{"formula": "non-crystalline (SiO2)0.663(Al2O3)0.205(MgO)0.133", "xc": "r2SCAN+rVV10", "remark": "a learned potential made the glass", "Cahill-Pohl minimum thermal conductivity at room temperature [W m-1 K-1]": 1.1, "κ_min (Cahill-Pohl, high-T limit) [W m-1 K-1]": 1.4, "speed of sound (longitudinal) [km s⁻¹]": 6.44, "shear-wave velocity V_S [km s⁻¹]": 3.63}
{"formula": "amorphous As31Se58Te11", "xc": "r2SCAN+rVV10", "remark": "a learned potential made the glass; its conductivities tend to be high", "Cahill-Pohl minimum thermal conductivity at room temperature [W m-1 K-1]": 0.24, "κ_min (Cahill-Pohl, high-T limit) [W m-1 K-1]": 0.25, "speed of sound (longitudinal) [km s⁻¹]": 2.11, "shear-wave velocity V_S [km s⁻¹]": 1.09}
{"formula": "amorphous Zn58Sn26In16 oxide", "xc": "r2SCAN+rVV10", "remark": "a learned potential made the glass", "Cahill-Pohl minimum thermal conductivity at room temperature [W m-1 K-1]": 0.93, "κ_min (Cahill-Pohl, high-T limit) [W m-1 K-1]": 1.0, "speed of sound (longitudinal) [km s⁻¹]": 5.06, "shear-wave velocity V_S [km s⁻¹]": 2.54}
{"formula": "amorphous Al74Hf16Lu10 oxide", "xc": "r2SCAN+rVV10", "remark": "a learned potential made the glass", "Cahill-Pohl minimum thermal conductivity at room temperature [W m-1 K-1]": 1.2, "κ_min (Cahill-Pohl, high-T limit) [W m-1 K-1]": 1.4, "speed of sound (longitudinal) [km s⁻¹]": 6.11, "shear-wave velocity V_S [km s⁻¹]": 3.26}